Q: What does r²SCAN give for ZnAlBS4 in I-4?
A: The m_e* is 0.52 m0.

Q: What does r²SCAN give for AgCuP2O6 in C2/c?
A: The electric field gradient V_zz at Ag is -9.86 ×10²¹ V/m², the (V_xx − V_yy)/V_zz at the Ag site is 0.53, the electric field gradient V_zz at Cu is -7.36 ×10²¹ V/m², the (V_xx − V_yy)/V_zz at the Cu site is 0.25, the magnitude of the Cu quadrupole coupling constant is 39.1 MHz and the highest Cu NQR frequency is 19.8 MHz.

Q: What does r²SCAN give for LaY2Mg in P4/mmm?
A: The plasma frequency is 3.06 eV, the rms electron group velocity at E_F is 3.70 ×10⁵ m/s, the bulk resistivity × electron mean free path is 20.8 ×10⁻¹⁶ Ω m², the ħω_p,min is 1.11 eV, the ħω_p (max) is 3.67 eV and the ρ_0λ along the best axis is 14.9 ×10⁻¹⁶ Ω m².

Task: estimate the r²SCAN result for L21 Co2ZrAl.
Answer: occupation n_3d per Co atom 7.8, normalized first moment of the occupied Co 3d projected density of states about E_F -2.23 eV, occupation n_4d per Zr atom 3.3, normalized first moment of the occupied Zr 4d projected density of states about E_F -2.75 eV, occupation n_3p per Al atom 2.5 and normalized first moment of the occupied Al 3p projected density of states about E_F -3.22 eV

Q: What does r²SCAN give for Y6CuAl5 in Cmmm?
A: The mean atoms-in-molecules (AIM) charge on Y is 1.39 e, the mean atoms-in-molecules (AIM) charge on Cu is -1.23 e and the mean atoms-in-molecules (AIM) charge on Al is -1.42 e.

Q: What does r2SCAN+U give for ZnTiV(PO4)3 in Cc?
A: The shear modulus μ is 52.2 GPa, the elastic modulus (E) is 140 GPa, the ν is 0.34, the ρ is 3.43 g/cc, the modulus of hydrostatic compression is 145 GPa and the universal elastic anisotropy (A_U) is 0.42.

Q: What does r²SCAN give for Pd6Sb2P in P-62m?
A: The interband part of Im ε(ω) at a photon energy of 0.5 eV is 77, the interband part of Im ε(ω) at a photon energy of 0.75 eV is 26, the interband part of Im ε(ω) at a photon energy of 1 eV is 18, the interband part of Im ε(ω) at a photon energy of 1.25 eV is 20, the interband part of Im ε(ω) at a photon energy of 1.5 eV is 24 and the interband part of Im ε(ω) at a photon energy of 2 eV is 21.

Task: estimate the r²SCAN result for Ca2YVO6 in P2_1/c.
Answer: dE_g/dP 8.7 meV/GPa, theoretical bandgap volume deformation potential α_V -1.37 eV, theoretical hydrostatic deformation potential of the lowest direct gap (dE/d ln V) -1.30 eV and modulus of hydrostatic compression 157 GPa